DFT results

[PBEsol ΔSCF on r²SCAN+rVV10 geometries] bare (010) face of beta-Ga2O3, surface Ga atom (bonded to 4 O, and to C of the adsorbate; 0.3 Å above the adsorbate-free surface's top heavy atom) beside reacted hexafluorobutadiene (split into F (on Ga) and C4F5 (on Ga and O)), 0.73 nm⁻² coverage (remark: its lab check passed, but had no case like this; the surface is metastable, as it has a lower form; other products may be lower): Ga 2p3/2 BE shift from the substrate signal = 0.39 eV
[PBEsol ΔSCF on r²SCAN+rVV10 geometries] GaN(10-10) (clean surface), surface Ga atom (bonded to H and 3 N; 0.2 Å above the adsorbate-free surface's top heavy atom) beside reacted SiH4 (split into SiH3 (on N) and H (on Ga)), 1.01 nm⁻² coverage (remark: its lab check passed, but had no case like this; other products may be lower): Ga 2p3/2 BE shift from the substrate signal = 0.43 eV
[PBEsol ΔSCF on r²SCAN+rVV10 geometries] In0.5Ga0.5As(110) (clean surface), surface Ga atom (bonded to 3 As, and to Cl of the adsorbate; 0.4 Å below the adsorbate-free surface's top heavy atom) beside reacted SiCl4 (split into Cl3Si (on As) and Cl (on Ga)), 0.69 nm⁻² coverage (remark: its lab check passed, but had no case like this; the alloy is an ordered stand-in; other products may be lower): Ga 2p3/2 BE shift from the substrate signal = 0.13 eV